Calculated properties

Formula	Symmetry	System	Theory	Remark	Result
amorphous Ga2O3	-	O atom (neighbours Ga at 1.81 Å (which has 4 O), Ga at 1.84 Å (4 O), Ga at 2.03 Å (5 O)), defect-free, quenched sample 7	r2SCAN ΔSCF	not checked against measurements; a learned potential made the glass	ΔBE(O 1s) relative to the O mean in the defect-free film 0.47 eV
alpha-aluminium oxide	R-3c, no. 167	Si-La pair (Si_{Al}–La_{Al}), charge +1, atom: O with 1 Si at 1.84 Å, 2 Al at 1.85 to 1.92 Å and 1 La at 2.52 Å, 1.8 Å from the defect	PBEsol ΔSCF on r2SCAN geometries	such values missed their lab check	ΔEB(O 1s) relative to the perfect crystal 0.30 eV
hafnon (hafnium orthosilicate)	-	vacancy-Y pair (Va_{O}–Y_{Hf}), charge -1, atom: O with 1 Si at 1.61 Å, 1 Hf at 2.18 Å and 1 Y at 2.24 Å, 2.2 Å from the defect	PBEsol ΔSCF on r2SCAN geometries	such values missed their lab check	ΔEB(O 1s) relative to the perfect crystal -0.63 eV